r2SCAN+U run on NiCo(TeO3)2 (C2, No. 5) finished: abs(m_spin) on Ni (SOC) = 1.69 Bohr magnetons, abs(m_spin) on Co (SOC) = 2.51 Bohr magnetons, total spin magnetic moment with spin-orbit coupling = 1.00 μB per formula unit